{"formula": "surface reaction CHCCHCCCH_ads → CHCCCHCC_ads + H_ads on single-crystal Ru(10-11)", "xc": "rev-vdW-DF2", "remark": "this method missed its lab check", "activation energy from the adsorbed reactant [eV]": 0.78}
{"formula": "the reaction SiI2CH3* → SiICH3* + I* on Mo(110)", "xc": "rev-vdW-DF2", "remark": "this method missed its lab check; the saddle is mainly another motion than the bond's breaking; a reactant or product has no intact minimum; further bonds break past the saddle", "activation energy from the adsorbed reactant [eV]": 0.06}
{"formula": "SiH(CH3)3(ads) → Si(CH3)3(ads) + H(ads) on Ir(111) at a F precoverage of 11.6 nm⁻²", "case": "surface cell area 1.03 nm²", "xc": "rev-vdW-DF2", "remark": "this method missed its lab check on clean surfaces' barriers; an adsorbed state may be short-lived", "activation energy from the adsorbed reactant [eV]": 0.13}
{"formula": "the reaction AlH(CH3)2* → AlH(CH3)* + CH3* on Al-terminated θ-CuAl2(001) precovered with 15.7 Al per nm²", "case": "1.46 nm² cell", "xc": "optB88-vdW//rev-vdW-DF2", "remark": "the same calculation in rev-vdW-DF2 missed its lab check on clean surfaces' barriers", "activation energy from the adsorbed reactant [eV]": 0.44, "Ea,rev (from separately adsorbed products) [eV]": 0.53, "ETS relative to the gas-phase reactant [eV]": -0.98, "TS energy shift, covered minus clean surface, gas-referenced [eV]": 0.37}
{"formula": "reaction Rh(C2H4)2(Cp)* → Rh(C2H4)(Cp)* + C2H4* on Rh(111) precovered with 1.3 (Cp) per nm²", "case": "surface cell area 1.57 nm²", "xc": "rev-vdW-DF2", "remark": "this method missed its lab check on clean surfaces' barriers", "activation energy from the adsorbed reactant [eV]": 1.05, "TS energy shift, covered minus clean surface, gas-referenced [eV]": -0.19}
{"formula": "CH3CHO* dissociation to CH3CO* + H* on Ni-terminated δ-Ni2Si(100) (cell axes ordered b < a < c)", "xc": "rev-vdW-DF2", "remark": "this method missed its lab check", "activation energy from the adsorbed reactant [eV]": 0.15, "ETS relative to the gas-phase reactant [eV]": -0.80}
{"formula": "splitting of chemisorbed MoOCl2 into adsorbed MoOCl and a chlorine adatom on Si-terminated MoSi2(112) with the tetragonal structure", "xc": "optB88-vdW//rev-vdW-DF2", "remark": "the same calculation in rev-vdW-DF2 missed its lab check", "activation energy from the adsorbed reactant [eV]": 0.10}